DFT results

hybrid DFT (HSE06) run on Np2In3YTe6 [C2/m] finished: theoretical direct band gap = 1.14 eV